Relaxed structures from a DFT study of an O vacancy near the interface of amorphous ZrO2 on amorphous Al2O3

They can include metastable forms and reference structures, such as a clean host or a free molecule. Learned potentials proposed many of the starting structures, and made any amorphous part.

A periodic cell (Al52O157Zr40), relaxed in r2SCAN:
249
Lattice="11 0 0 0 11 0 0 0 23.5601" pbc="T T T"
O 0.701 4.51 0.132
Al 3.271 7.136 0.09
Zr 0.013 6.561 0.152
Zr 4.621 2.252 0.427
Zr 1.111 9.465 0.387
O 9.606 3.09 0.516
O 3.717 5.406 0.545
O 7.093 7.27 0.471
O 2.309 0.148 0.572
Zr 8.129 1.779 0.831
O 10.102 8.286 1.048
Zr 4.485 9.981 1.047
Zr 8.042 8.921 1.082
O 1.671 7.546 1.254
O 4.38 7.764 1.415
O 8.62 10.928 1.387
O 7.421 4.987 1.587
O 0.85 1.939 1.662
O 6.314 9.825 1.774
Zr 5.334 5.775 1.883
O 4.337 1.064 1.986
O 4.992 3.656 1.995
O 10.222 5.863 2.104
Zr -0.001 3.807 2.16
O 0.766 9.795 2.393
O 6.956 1.595 2.574
O 3.331 9.86 2.701
Zr 2.082 0.586 2.769
O 1.619 4.318 3.06
Zr 10.641 8.024 3.061
O 8.494 8.931 3.123
Zr 2.972 7.918 3.249
Zr 8.261 5.32 3.412
O 3.936 6.127 3.379
O 6.637 6.702 3.356
Zr 7.401 10.77 3.496
Zr 5.189 2.367 3.592
O 9.482 3.587 3.566
O 1.256 7.037 3.894
O 3.326 1.541 4.133
O 9.084 0.717 4.182
O 6.921 3.888 4.21
O 9.376 6.931 4.386
O 0.98 0.73 4.462
O 6.032 9.537 4.47
Zr 2.645 4.992 4.617
O 4.385 3.889 4.691
Zr 7.444 7.928 4.873
Zr 8.356 2.476 5.018
O 10.893 8.934 4.961
O 6.505 1.373 5.099
O 3.424 8.39 5.146
Zr 10.41 10.811 5.519
O 1.796 3.37 5.611
O 8.45 9.668 5.63
O 7.498 5.942 5.671
Zr 2.347 1.389 5.982
Zr 5.787 4.736 5.993
Zr 10.86 7.124 6.076
O 1.561 5.904 6.165
Zr 4.762 9.417 6.178
O 10.042 1.939 6.275
O 10.167 5.142 6.278
O 4.155 0.396 6.351
O 4.119 5.881 6.465
O 7.701 3.424 6.707
O 6.494 8.28 6.663
O 1.303 10.835 6.765
O 4.863 3.22 7.192
Zr 0.728 4.074 7.193
Zr 5.748 1.387 7.48
Zr 8.476 5.209 7.521
O 1.061 8.067 7.46
O 7.777 0.785 7.644
O 9.335 7.314 7.611
Zr 7.817 9.667 7.581
O 9.931 10.439 7.576
Zr 2.817 6.875 7.723
O 1.646 2.294 7.902
O 6.41 5.295 7.958
O 3.74 8.713 7.972
O 5.834 10.313 7.976
Zr 9.555 1.587 8.256
O 10.019 3.692 8.407
O 1.572 5.339 8.525
Zr 0.763 9.865 8.463
O 4.075 0.964 9.014
Zr 5.068 4.243 9.044
O 6.202 2.434 9.231
O 0.044 0.746 9.51
O 8.626 5.551 9.537
O 4.071 6.072 9.454
O 8.394 9.27 9.486
Zr 4.329 9.925 9.592
Zr 2.282 1.775 9.814
O 3.227 3.621 9.809
Zr 9.464 7.427 9.894
O 2.222 10.372 9.861
O 10.982 8.794 10.048
O 8.956 2.157 10.123
O 2.041 7.369 10.13
O 5.848 8.427 10.155
Zr 2.091 5.398 10.512
O 0.818 3.72 10.642
Zr 9.653 4.046 10.602
O 5.777 10.858 10.836
Zr 5.585 1.813 11.035
O 5.61 4.218 11.03
O 10.668 6.079 11.084
Zr 4.731 7.115 11.167
Zr 7.336 9.584 11.218
O 3.692 8.891 11.426
Zr 10.195 0.832 11.459
O 3.692 1.623 11.512
Zr 1.554 8.891 11.515
O 8.417 7.755 11.555
O 1.294 1.442 11.762
O 8.215 0.326 11.916
O 8.394 4.487 12.165
O 3.259 5.995 12.2
O 10.188 2.698 12.283
O 10.946 10.091 12.3
Al 0.887 3.174 12.363
Al 6.686 4.233 12.369
O 6.654 2.395 12.656
Al 10.769 6.291 12.867
Al 2.733 1.249 12.955
Al 7.385 7.191 13.026
O 1.138 7.46 13.024
O 0.698 4.798 13.189
O 7.027 9.05 13.163
O 2.111 10.482 13.366
Al 8.055 1.429 13.461
O 2.21 2.919 13.556
O 9.157 6.335 13.734
Al 2.74 6.633 13.813
O 4.212 0.689 13.918
O 9.767 0.745 13.862
Al 0.298 10.678 14.033
O 6.717 4.738 14.058
Al 8.512 4.631 14.188
O 3.517 8.217 14.207
Al 3.517 10.016 14.412
O 8.63 2.866 14.47
O 6.979 0.496 14.598
O 4.385 5.928 14.694
Al 1.516 4.088 14.83
Al 6.891 9.689 14.784
O 0.837 1.205 15.045
Al 5.434 1.264 15.014
O 6.746 7.357 14.964
Al 10.197 2.133 15.054
Al 4.911 7.591 15.209
Al 5.463 4.714 15.273
O 1.946 5.828 15.251
O 5.195 9.574 15.401
O 10.82 9.665 15.403
O 5.243 2.965 15.502
O 10.803 3.867 15.464
O 8.231 9.226 15.834
O 8.433 5.25 16.004
O 2.955 10.712 15.958
Al 8.209 7.352 16.079
Al 2.139 1.301 16.23
O 2.342 3.165 16.178
O 9.985 7.11 16.406
O 9.656 1.254 16.505
Al 9.345 10.454 16.518
Al 10.233 5.21 16.615
Al 0.062 8.481 16.689
O 5.205 0.891 16.824
O 4.377 7.505 16.896
Al 2.212 6.237 16.989
O 5.863 4.883 17.082
Al 4.345 10.289 17.088
Al 5.496 2.592 17.269
O 1.635 7.925 17.332
Al 7.66 4.667 17.522
O 7.248 2.853 17.553
O 0.697 5.501 17.552
O 7.384 7.217 17.696
O 8.017 0.024 17.807
Al 8.543 1.692 17.761
O 10.342 9.724 17.817
O 2.497 1.515 17.934
Al 2.522 3.368 17.957
O 3.194 5.189 18.045
Al 5.67 7.745 18.033
O 9.566 4.356 18.106
O 5.62 9.515 18.171
O 3.05 10.075 18.398
O 4.394 3.157 18.574
Al 4.894 5.045 18.636
Al 2.173 8.662 18.858
Al 7.021 10.219 18.964
O 1.153 3.541 19.13
Al 0.139 5.053 19.232
O 9.143 2.07 19.343
O 7.612 5.126 19.256
O 5.334 6.651 19.359
Al 10.693 10.377 19.427
Al 2.673 0.496 19.462
Al 8.026 6.942 19.465
O 0.852 0.632 19.746
O 9.761 6.827 19.652
O 7.698 8.814 19.747
Al 8.809 3.849 19.786
O 0.703 8.987 19.813
O 1.145 6.239 20.152
O 3.058 7.925 20.163
O 6.694 0.447 20.259
Al 0.98 2.311 20.394
O 5.309 4.467 20.417
O 2.736 2.006 20.465
Al 3.959 3.226 20.578
Al 0.03 7.553 20.587
O 9.433 10.784 20.567
Al 8.258 1.299 20.726
O 10.252 4.247 20.742
O 3.736 10.639 20.771
Al 2.696 6.315 21.012
O 7.816 3.058 21.052
Al 5.705 6.088 21.18
O 7.278 6.924 21.192
O 2.964 4.527 21.345
Al 5.269 0.287 21.445
Al 3.957 8.878 21.394
Al 7.245 8.652 21.458
O 5.057 2.234 21.577
O 5.664 9.362 21.678
Al 6.365 3.458 21.862
O 4.314 6.955 21.941
O 0.42 2.407 22.094
O 0.046 8.068 22.286
Al 9.505 10.63 22.331
O 8.445 1.018 22.483
Al 10.321 3.851 22.558
O 6.338 5.066 22.599
O 8.397 9.292 22.608
O 1.933 6.354 22.65
O 9.384 5.495 22.94
O 3.105 8.927 23.042
Al 2.464 4.545 23.114
O 0.05 10.957 23.064
O 5.096 0.351 23.219
O 2.74 2.771 23.427
Al 1.249 1.527 23.491
O 6.57 2.694 23.504
Al 7.716 5.71 23.515

A periodic cell (Al52O157Zr40, charge +2), relaxed in r2SCAN:
249
Lattice="11 0 0 0 11 0 0 0 23.5601" pbc="T T T"
O 0.681 4.499 0.128
Zr 10.993 6.546 0.142
Al 3.281 7.119 0.078
Zr 1.095 9.455 0.349
Zr 4.602 2.24 0.419
O 9.585 3.084 0.524
O 7.013 7.239 0.488
O 2.301 0.139 0.55
O 3.711 5.397 0.554
Zr 8.11 1.765 0.828
O 10.048 8.267 1.008
Zr 4.466 9.974 1.046
Zr 7.996 8.89 1.058
O 1.596 7.54 1.325
O 4.346 7.759 1.423
O 8.566 10.904 1.415
O 0.83 1.925 1.641
O 7.422 4.982 1.561
O 6.288 9.796 1.775
Zr 5.353 5.779 1.853
O 4.331 1.047 1.982
O 4.987 3.651 2.001
Zr 10.994 3.781 2.132
O 10.204 5.847 2.088
O 0.725 9.815 2.355
O 6.962 1.592 2.612
Zr 2.071 0.58 2.73
O 3.303 9.842 2.709
O 1.638 4.298 3.01
Zr 10.63 8.05 2.987
O 8.508 8.903 3.093
Zr 2.958 7.904 3.242
Zr 8.298 5.333 3.353
O 3.942 6.128 3.37
O 6.651 6.7 3.353
Zr 7.437 10.742 3.456
Zr 5.193 2.358 3.57
O 9.502 3.605 3.57
O 1.215 7.021 3.97
O 9.096 0.751 4.113
O 3.316 1.555 4.102
O 6.941 3.909 4.186
O 0.972 0.751 4.417
O 9.417 6.936 4.361
O 6.023 9.544 4.429
Zr 2.684 4.932 4.539
O 4.412 3.873 4.712
Zr 7.482 7.921 4.842
O 10.906 8.968 4.897
Zr 8.357 2.485 4.972
O 6.484 1.44 5.173
O 3.401 8.372 5.157
Zr 10.396 10.832 5.445
O 1.786 3.361 5.598
O 7.565 5.954 5.647
O 8.421 9.738 5.552
Zr 2.349 1.388 5.923
Zr 0.061 7.134 5.897
Zr 5.852 4.743 5.957
Zr 4.784 9.44 6.097
O 10.035 1.894 6.236
O 1.722 5.862 6.157
O 4.15 0.422 6.343
O 10.303 5.229 6.331
O 4.272 5.949 6.444
O 6.499 8.284 6.612
O 7.786 3.475 6.679
O 1.318 10.819 6.691
O 4.953 3.304 7.213
Zr 0.838 4.102 7.213
Zr 5.804 1.428 7.402
Zr 8.549 5.266 7.421
O 1.101 8.022 7.426
O 9.252 7.503 7.54
Zr 7.832 9.64 7.53
O 9.955 10.418 7.525
O 7.797 0.771 7.617
Zr 2.949 6.864 7.638
O 1.694 2.284 7.895
O 5.841 10.33 7.888
O 6.533 5.356 7.973
O 3.756 8.72 7.951
Zr 9.578 1.514 8.193
O 10.134 3.596 8.366
Zr 0.811 9.864 8.354
O 1.617 5.42 8.587
O 4.183 1.072 9.008
Zr 5.263 4.284 9.05
O 6.31 2.473 9.186
O 8.925 5.609 9.398
O 4.112 6.062 9.419
O 0.024 0.689 9.509
O 8.366 9.302 9.476
Zr 4.377 10.054 9.458
Zr 9.487 7.607 9.627
O 2.263 10.497 9.657
Zr 2.251 1.695 9.787
O 3.372 3.56 9.76
O 0.114 8.71 10.006
O 8.967 2.12 10.096
O 5.719 8.414 10.183
Zr 9.768 3.938 10.41
O 2.294 7.337 10.412
Zr 2.359 5.172 10.472
O 0.942 3.668 10.605
O 5.881 10.896 10.671
Zr 5.502 1.809 10.913
O 5.585 4.076 11.115
Zr 4.27 7.4 11.078
O 10.415 6.122 11.347
Zr 7.195 9.474 11.344
O 8.233 7.62 11.364
O 3.575 9.246 11.415
Zr 10.133 0.825 11.465
O 3.627 1.518 11.47
Zr 1.508 8.97 11.609
O 8.188 4.588 11.731
O 1.242 1.364 11.77
O 8.252 0.171 11.972
Al 8.749 6.18 12.085
O 10.193 2.817 12.2
O 3.461 5.89 12.234
O 10.891 10.044 12.314
Al 0.937 3.091 12.356
Al 6.714 3.955 12.406
O 6.678 2.207 12.611
Al 2.742 1.155 12.958
Al 0.104 6.182 12.998
O 1.022 4.736 13.123
O 1.292 7.454 13.058
O 6.501 9.109 13.099
O 2.061 10.436 13.41
Al 8.007 1.255 13.494
O 2.207 2.766 13.599
O 9.441 5.948 13.707
O 9.805 0.796 13.797
Al 2.888 6.53 13.842
O 4.208 0.626 13.919
O 6.816 4.766 13.968
Al 0.275 10.68 14.067
O 3.575 8.173 14.157
O 8.576 2.797 14.437
Al 8.552 4.539 14.477
Al 3.51 9.98 14.456
O 6.962 0.37 14.649
O 4.453 5.9 14.71
Al 1.564 4.033 14.848
Al 6.765 9.478 14.797
Al 5.436 1.189 15.03
O 0.773 1.191 15.12
Al 10.174 2.118 15.064
O 6.618 7.516 15.243
Al 5.558 4.702 15.255
O 1.992 5.793 15.259
Al 4.854 7.584 15.31
O 5.336 2.943 15.449
O 10.741 3.917 15.389
O 10.772 9.653 15.395
O 5.073 9.573 15.515
O 8.213 9.246 15.822
O 2.891 10.706 15.973
O 8.383 5.245 16.09
O 2.325 3.139 16.202
Al 8.123 7.45 16.204
Al 2.099 1.28 16.27
O 9.917 7.119 16.403
O 9.565 1.26 16.489
Al 9.277 10.462 16.538
Al 10.227 5.253 16.667
Al 0.018 8.49 16.697
O 5.158 0.906 16.837
Al 2.267 6.269 17.012
O 4.219 7.406 16.966
O 5.846 4.862 17.095
Al 4.295 10.313 17.119
Al 5.484 2.604 17.255
O 1.587 7.938 17.333
O 0.706 5.524 17.55
O 7.23 2.862 17.585
Al 7.629 4.674 17.613
O 7.969 0.01 17.835
Al 8.492 1.675 17.79
O 7.339 7.19 17.797
O 10.299 9.735 17.816
O 2.47 1.507 17.963
Al 2.51 3.353 17.985
O 9.561 4.383 18.138
O 3.161 5.153 18.086
Al 5.585 7.703 18.058
O 5.567 9.474 18.187
O 3.016 10.079 18.42
O 4.383 3.135 18.572
Al 4.856 5.003 18.659
Al 2.139 8.663 18.861
Al 6.967 10.194 18.983
O 1.122 3.533 19.126
Al 0.136 5.052 19.239
O 7.601 5.109 19.335
O 9.123 2.062 19.356
O 5.282 6.609 19.389
Al 10.661 10.378 19.429
Al 2.635 0.494 19.49
Al 8.001 6.938 19.531
O 9.734 6.836 19.68
O 0.815 0.633 19.759
Al 8.808 3.833 19.826
O 7.662 8.808 19.782
O 0.671 8.991 19.812
O 1.119 6.239 20.171
O 3.028 7.923 20.169
O 6.66 0.436 20.274
Al 0.938 2.313 20.397
O 5.293 4.428 20.434
O 2.698 2.008 20.484
Al 3.929 3.213 20.607
Al 0.011 7.561 20.594
O 9.402 10.772 20.572
Al 8.234 1.277 20.741
O 10.256 4.236 20.757
O 3.698 10.639 20.795
Al 2.671 6.314 21.021
O 7.819 3.038 21.093
Al 5.668 6.063 21.192
O 7.237 6.915 21.241
O 2.944 4.53 21.357
Al 3.918 8.879 21.398
Al 5.239 0.279 21.457
Al 7.196 8.649 21.477
O 5.027 2.218 21.603
O 5.62 9.356 21.702
Al 6.345 3.439 21.865
O 4.287 6.948 21.953
O 0.39 2.393 22.101
O 0.057 8.082 22.293
Al 9.487 10.604 22.328
O 8.42 0.985 22.502
Al 10.301 3.837 22.561
O 6.296 5.042 22.611
O 8.368 9.272 22.612
O 1.918 6.356 22.678
O 9.364 5.494 22.93
Al 2.449 4.538 23.125
O 3.072 8.907 23.054
O 0.027 10.947 23.063
O 5.088 0.341 23.232
O 2.721 2.766 23.43
Al 1.235 1.515 23.471
O 6.554 2.679 23.519
Al 7.689 5.71 23.478

A periodic cell (Al52O157Zr40, charge +1, net moment 1 μB), relaxed in r2SCAN:
249
Lattice="11 0 0 0 11 0 0 0 23.5601" pbc="T T T"
O 0.689 4.505 0.13
Zr 0.001 6.555 0.147
Al 3.261 7.131 0.093
Zr 4.608 2.251 0.425
Zr 1.099 9.462 0.371
O 9.594 3.085 0.519
O 3.711 5.405 0.549
O 7.045 7.251 0.486
O 2.303 0.145 0.562
Zr 8.118 1.772 0.829
O 10.076 8.275 1.033
Zr 4.476 9.979 1.047
Zr 8.019 8.901 1.078
O 1.637 7.541 1.285
O 4.362 7.765 1.419
O 8.589 10.914 1.405
O 7.422 4.981 1.574
O 0.84 1.933 1.652
O 6.301 9.809 1.777
Zr 5.347 5.787 1.865
O 4.339 1.058 1.983
O 4.99 3.657 2
Zr -0.001 3.793 2.146
O 10.217 5.855 2.096
O 0.749 9.802 2.377
O 6.966 1.596 2.597
O 3.32 9.854 2.707
Zr 2.077 0.584 2.751
O 1.633 4.305 3.035
Zr 10.645 8.028 3.028
O 8.507 8.92 3.114
Zr 2.972 7.916 3.258
Zr 8.279 5.324 3.383
O 3.947 6.13 3.373
O 6.653 6.703 3.354
Zr 7.425 10.757 3.475
Zr 5.197 2.365 3.58
O 9.493 3.591 3.559
O 1.248 7.027 3.935
O 9.097 0.726 4.147
O 3.332 1.538 4.119
O 6.935 3.895 4.201
O 0.978 0.746 4.435
O 9.402 6.929 4.372
O 6.043 9.537 4.454
Zr 2.672 4.964 4.573
O 4.402 3.875 4.704
Zr 7.478 7.927 4.864
O 10.911 8.944 4.932
Zr 8.369 2.475 4.989
O 6.505 1.399 5.142
O 3.427 8.388 5.159
Zr 10.412 10.815 5.485
O 1.81 3.364 5.605
O 8.454 9.695 5.606
O 7.539 5.941 5.656
Zr 2.361 1.385 5.95
Zr 5.819 4.735 5.982
Zr 10.969 7.127 5.999
Zr 4.795 9.436 6.142
O 1.657 5.878 6.163
O 10.046 1.908 6.255
O 10.255 5.144 6.266
O 4.161 0.414 6.365
O 4.208 5.926 6.425
O 6.519 8.279 6.647
O 7.746 3.428 6.691
O 1.325 10.817 6.708
O 4.906 3.264 7.215
Zr 0.799 4.088 7.196
Zr 5.811 1.421 7.432
Zr 8.528 5.228 7.432
O 1.126 8.054 7.439
O 9.395 7.371 7.52
Zr 7.844 9.65 7.576
O 9.965 10.426 7.561
O 7.815 0.768 7.65
Zr 2.915 6.876 7.663
O 1.667 2.272 7.896
O 5.857 10.331 7.919
O 6.477 5.303 7.963
O 3.782 8.719 7.963
Zr 9.589 1.548 8.231
O 10.09 3.647 8.384
Zr 0.821 9.878 8.401
O 1.561 5.428 8.553
O 4.193 1.057 9.046
Zr 5.183 4.242 9.068
O 6.303 2.455 9.193
O 8.795 5.601 9.406
O 4.09 6.043 9.402
O 0.04 0.708 9.525
O 8.411 9.16 9.46
Zr 4.382 10.028 9.513
Zr 9.593 7.469 9.721
O 2.271 10.484 9.73
Zr 2.236 1.755 9.824
O 3.282 3.606 9.764
O 0.147 8.721 10.016
O 8.986 2.143 10.117
O 5.796 8.384 10.176
O 2.338 7.391 10.328
Zr 9.73 4.036 10.464
Zr 2.177 5.265 10.479
O 0.921 3.584 10.596
O 5.915 10.85 10.701
Zr 5.51 1.763 10.922
O 10.804 5.974 11.01
O 5.543 3.992 11.12
Zr 4.374 7.308 11.054
Zr 7.284 9.424 11.317
O 3.662 9.171 11.44
Zr 10.145 0.858 11.467
O 3.627 1.522 11.483
O 8.562 7.65 11.503
Zr 1.561 8.977 11.584
O 8.159 4.683 11.73
O 1.232 1.387 11.819
O 8.267 0.166 11.942
O 3.34 5.896 12.207
O 10.157 2.838 12.257
O 10.922 10.071 12.286
Al 0.906 3.123 12.366
Al 6.719 3.939 12.379
Al 7.934 6.335 12.463
O 6.688 2.194 12.622
Al 10.952 6.2 12.773
Al 2.727 1.197 12.972
O 1.197 7.45 12.991
O 0.906 4.773 13.137
O 6.641 9.071 13.102
O 2.076 10.447 13.398
Al 8.007 1.231 13.481
O 2.206 2.836 13.592
O 9.348 5.984 13.595
O 9.783 0.757 13.81
Al 2.796 6.554 13.798
O 4.198 0.653 13.925
O 6.898 4.779 13.952
Al 0.278 10.665 14.03
O 3.506 8.175 14.181
Al 3.499 9.99 14.445
O 8.554 2.755 14.465
Al 8.695 4.498 14.475
O 6.956 0.358 14.641
O 4.458 5.898 14.656
Al 1.519 4.086 14.82
Al 6.776 9.479 14.797
Al 5.447 1.215 15.005
Al 10.16 2.088 15.044
O 0.779 1.205 15.072
Al 5.592 4.732 15.216
O 6.61 7.501 15.243
O 10.648 3.962 15.348
O 1.994 5.81 15.258
Al 4.83 7.569 15.272
O 5.354 2.97 15.421
O 10.784 9.667 15.394
O 5.067 9.566 15.483
O 8.216 9.238 15.83
O 2.888 10.726 15.964
O 8.393 5.272 16.072
Al 2.085 1.301 16.248
O 2.244 3.166 16.196
Al 8.127 7.438 16.196
O 9.924 7.135 16.407
O 9.604 1.255 16.504
Al 9.29 10.459 16.53
Al 10.226 5.289 16.673
Al 0.032 8.5 16.689
O 5.167 0.925 16.812
O 4.214 7.39 16.943
Al 2.287 6.283 17
O 5.856 4.868 17.076
Al 4.3 10.332 17.094
Al 5.499 2.629 17.227
O 1.595 7.946 17.334
O 0.718 5.53 17.542
O 7.247 2.871 17.564
Al 7.639 4.684 17.594
O 7.973 0.017 17.823
Al 8.504 1.68 17.78
O 7.342 7.197 17.79
O 10.308 9.738 17.816
O 2.48 1.521 17.941
Al 2.502 3.369 17.969
Al 5.584 7.703 18.03
O 9.571 4.397 18.134
O 3.166 5.157 18.079
O 5.573 9.478 18.156
O 3.026 10.088 18.406
O 4.396 3.145 18.551
Al 4.864 5.009 18.644
Al 2.146 8.675 18.859
Al 6.967 10.2 18.968
O 1.126 3.538 19.126
Al 0.145 5.059 19.234
O 9.127 2.071 19.349
O 7.605 5.117 19.319
O 5.284 6.617 19.37
Al 10.669 10.385 19.428
Al 2.648 0.505 19.472
Al 8.002 6.95 19.521
O 0.827 0.641 19.745
O 9.736 6.849 19.676
Al 8.812 3.844 19.819
O 7.669 8.825 19.776
O 0.679 9 19.815
O 1.127 6.249 20.161
O 3.035 7.934 20.163
O 6.664 0.442 20.261
Al 0.951 2.317 20.396
O 5.299 4.44 20.424
O 2.711 2.015 20.467
Al 3.94 3.222 20.597
Al 0.016 7.567 20.594
O 9.415 10.784 20.574
Al 8.238 1.284 20.734
O 10.259 4.245 20.755
O 3.707 10.646 20.782
Al 2.68 6.321 21.015
O 7.82 3.045 21.081
Al 5.673 6.073 21.186
O 7.237 6.929 21.223
O 2.95 4.533 21.349
Al 3.926 8.884 21.399
Al 5.244 0.288 21.453
Al 7.207 8.661 21.476
O 5.036 2.227 21.593
O 5.629 9.366 21.696
Al 6.353 3.447 21.865
O 4.29 6.954 21.944
O 0.403 2.399 22.099
O 0.05 8.082 22.293
Al 9.491 10.616 22.334
O 8.419 0.994 22.495
Al 10.31 3.845 22.563
O 6.313 5.053 22.603
O 8.377 9.279 22.617
O 1.919 6.356 22.661
O 9.37 5.496 22.935
O 3.081 8.919 23.05
Al 2.454 4.545 23.118
O 0.032 10.954 23.068
O 5.088 0.35 23.227
O 2.728 2.771 23.425
Al 1.239 1.521 23.482
O 6.56 2.688 23.514
Al 7.699 5.709 23.498

A periodic cell (Al52O157Zr40, charge +1, net moment 1 μB), relaxed in r2SCAN:
249
Lattice="11 0 0 0 11 0 0 0 23.5601" pbc="T T T"
O 0.687 4.499 0.127
Zr -0.001 6.547 0.142
Al 3.271 7.12 0.081
Zr 4.608 2.243 0.42
Zr 1.099 9.456 0.353
O 2.304 0.141 0.546
O 9.59 3.085 0.523
O 3.711 5.396 0.545
O 7.034 7.243 0.482
Zr 8.116 1.765 0.826
O 10.066 8.27 1.011
Zr 4.477 9.971 1.037
Zr 8.01 8.896 1.062
O 1.623 7.534 1.299
O 4.36 7.757 1.409
O 8.588 10.906 1.397
O 0.838 1.928 1.642
O 7.426 4.979 1.563
O 6.301 9.803 1.763
Zr 5.353 5.777 1.851
O 4.336 1.046 1.977
O 4.992 3.648 1.995
Zr 0.002 3.786 2.14
O 10.214 5.85 2.085
O 0.74 9.803 2.358
O 6.961 1.587 2.586
Zr 2.079 0.58 2.732
O 3.311 9.842 2.689
O 1.639 4.301 3.021
Zr 10.629 8.04 3
O 8.515 8.905 3.091
Zr 2.959 7.903 3.228
O 6.651 6.696 3.346
Zr 8.291 5.326 3.367
O 3.942 6.123 3.355
Zr 7.44 10.749 3.468
Zr 5.2 2.349 3.571
O 9.505 3.603 3.567
O 1.219 7.027 3.955
O 9.112 0.748 4.098
O 3.319 1.552 4.097
O 6.943 3.895 4.184
O 0.978 0.748 4.414
O 9.414 6.929 4.359
O 6.035 9.528 4.409
Zr 2.695 4.938 4.555
O 4.419 3.865 4.7
Zr 7.481 7.922 4.839
O 10.9 8.959 4.904
Zr 8.364 2.473 4.974
O 6.508 1.401 5.127
O 3.411 8.39 5.113
Zr 10.402 10.828 5.449
O 8.419 9.746 5.544
O 1.805 3.366 5.605
O 7.564 5.943 5.635
Zr 2.349 1.387 5.931
Zr 0.046 7.131 5.925
Zr 5.851 4.733 5.96
O 1.716 5.872 6.15
Zr 4.785 9.448 6.086
O 10.034 1.887 6.229
O 4.153 0.429 6.328
O 10.302 5.211 6.32
O 4.258 5.936 6.403
O 6.507 8.281 6.603
O 7.79 3.466 6.672
O 1.313 10.822 6.693
O 4.95 3.287 7.202
Zr 0.845 4.106 7.226
Zr 5.785 1.409 7.443
Zr 8.549 5.254 7.42
O 1.111 8.027 7.426
O 9.281 7.478 7.519
Zr 7.83 9.652 7.527
O 9.952 10.419 7.52
O 7.794 0.778 7.617
Zr 2.957 6.861 7.636
O 1.686 2.276 7.891
O 3.765 8.72 7.859
O 5.845 10.32 7.874
O 6.523 5.34 7.959
Zr 9.585 1.514 8.194
O 10.134 3.598 8.363
Zr 0.815 9.857 8.371
O 1.587 5.444 8.572
O 4.171 1.032 9.013
Zr 5.236 4.274 9.053
O 6.298 2.463 9.19
O 8.913 5.603 9.395
O 4.089 6.05 9.383
O 0.034 0.685 9.501
O 8.377 9.297 9.459
Zr 4.393 9.942 9.478
Zr 9.493 7.6 9.628
O 3.362 3.539 9.726
O 2.264 10.44 9.685
Zr 2.29 1.677 9.78
O 0.091 8.72 10
O 8.972 2.122 10.081
O 5.779 8.43 10.164
Zr 9.774 3.942 10.416
Zr 2.373 5.21 10.471
O 2.229 7.338 10.47
O 0.93 3.718 10.629
O 5.892 10.886 10.663
Zr 5.506 1.784 10.92
O 5.57 4.076 11.107
Zr 4.327 7.426 11.081
Zr 7.221 9.486 11.347
O 10.392 6.123 11.356
O 8.244 7.631 11.36
Zr 10.153 0.818 11.457
O 3.636 1.54 11.485
O 3.602 9.261 11.52
Zr 1.542 8.954 11.609
O 8.178 4.587 11.737
O 1.253 1.382 11.758
O 8.26 0.2 11.963
Al 8.727 6.185 12.089
O 10.185 2.797 12.191
O 3.317 5.847 12.227
O 10.897 10.054 12.311
Al 0.928 3.107 12.359
Al 6.694 3.966 12.401
O 6.67 2.216 12.62
Al 2.738 1.168 12.962
Al 0.081 6.191 13.007
O 1.255 7.468 13.113
O 6.547 9.138 13.11
O 0.92 4.711 13.197
O 2.05 10.463 13.432
Al 8.014 1.267 13.49
O 2.2 2.776 13.604
O 9.406 5.967 13.717
O 9.801 0.795 13.813
Al 2.859 6.539 13.834
O 4.207 0.634 13.924
O 6.801 4.761 13.973
Al 0.272 10.683 14.064
O 3.538 8.178 14.2
O 8.579 2.807 14.439
Al 8.534 4.548 14.477
Al 3.501 9.986 14.451
O 6.971 0.385 14.659
O 4.444 5.904 14.698
Al 6.769 9.49 14.807
Al 1.543 4.035 14.857
Al 5.438 1.194 15.03
O 0.767 1.198 15.135
Al 10.171 2.122 15.074
Al 5.54 4.705 15.25
O 1.993 5.786 15.272
O 6.609 7.52 15.254
Al 4.842 7.582 15.302
O 10.732 3.905 15.439
O 10.765 9.662 15.402
O 5.327 2.946 15.456
O 5.075 9.583 15.514
O 8.212 9.244 15.834
O 2.895 10.716 15.978
O 8.376 5.25 16.096
O 2.327 3.143 16.208
Al 8.121 7.445 16.2
Al 2.1 1.286 16.269
O 9.916 7.118 16.406
O 9.561 1.26 16.497
Al 9.283 10.463 16.535
Al 10.226 5.25 16.673
Al 0.017 8.49 16.693
O 5.163 0.91 16.845
Al 2.266 6.27 17.011
O 4.218 7.402 16.967
O 5.837 4.862 17.097
Al 4.299 10.316 17.113
Al 5.481 2.61 17.256
O 1.585 7.94 17.332
O 7.227 2.867 17.593
Al 7.621 4.681 17.616
O 0.704 5.53 17.56
O 7.969 0.01 17.839
Al 8.486 1.675 17.792
O 7.341 7.187 17.799
O 10.299 9.734 17.819
O 2.47 1.51 17.966
Al 2.506 3.356 17.986
O 9.56 4.39 18.149
O 3.156 5.156 18.095
Al 5.587 7.701 18.05
O 5.568 9.472 18.185
O 3.019 10.08 18.419
O 4.38 3.138 18.579
Al 4.852 5.008 18.661
Al 2.14 8.665 18.857
Al 6.966 10.192 18.982
O 1.12 3.532 19.13
Al 0.135 5.053 19.242
O 7.598 5.112 19.339
O 9.125 2.064 19.355
O 5.284 6.612 19.387
Al 10.662 10.377 19.429
Al 2.638 0.493 19.488
Al 8 6.941 19.531
O 9.732 6.842 19.686
O 0.817 0.631 19.759
Al 8.808 3.836 19.825
O 7.663 8.811 19.784
O 0.675 8.993 19.813
O 1.119 6.24 20.171
O 3.029 7.923 20.164
O 6.661 0.435 20.272
Al 0.941 2.31 20.398
O 5.294 4.432 20.435
O 2.699 2.005 20.487
Al 3.931 3.211 20.6
Al 0.014 7.563 20.595
O 9.405 10.773 20.573
Al 8.235 1.277 20.737
O 10.255 4.237 20.76
O 3.703 10.637 20.791
Al 2.674 6.313 21.015
O 7.815 3.038 21.085
Al 5.671 6.065 21.193
O 7.238 6.918 21.239
O 2.944 4.527 21.349
Al 3.921 8.876 21.396
Al 5.241 0.281 21.455
Al 7.2 8.651 21.48
O 5.03 2.219 21.595
O 5.623 9.356 21.703
Al 6.346 3.442 21.863
O 4.287 6.948 21.947
O 0.394 2.393 22.101
O 0.06 8.082 22.292
Al 9.489 10.609 22.331
O 8.423 0.99 22.495
Al 10.306 3.838 22.564
O 6.303 5.045 22.611
O 8.376 9.273 22.61
O 1.919 6.351 22.666
O 9.368 5.494 22.93
O 3.075 8.908 23.047
Al 2.452 4.537 23.118
O 0.032 10.948 23.06
O 5.092 0.345 23.226
O 2.727 2.766 23.424
Al 1.24 1.516 23.473
O 6.558 2.68 23.51
Al 7.697 5.708 23.485
